Simulation summary

rhombohedral Pb<sub>3</sub>MgBr<sub>8</sub> (R-3m); r²SCAN+rVV10; E<sub>form</sub>: -1.17 eV/atom
orthorhombic VRh<sub>3</sub>Pt<sub>2</sub> (Cmmm); r²SCAN; E<sub>form</sub>: -0.31 eV/atom